First-principles data

## Mg-doped antipolar orthorhombic Pbca Hf₀.₅Zr₀.₅O₂ with 3.12% Mg on the cation sites and 1.56% charge-compensating O vacancies on the O sites, cell and ions relaxed to zero stress, single Zr₁₆Hf₁₅MgO₆₃ SQS cell
r²SCAN+rVV10 results
V per cation: 33.28 Å^3

## Al-doped, O-deficient tetragonal ZrO₂ (P42/nmc) with Al on 6.25% of cation sites and compensating vacancies on 1.56% of O sites, 0% biaxial strain relative to the polar phase's (111) plane, lowest-energy orientation for this phase, one Zr₃₀Al₂O₆₃ SQS cell
r²SCAN+rVV10 results
V per cation: 33.54 Å^3
half the trace of the in-plane stress tensor (tensile positive): 1.7 GPa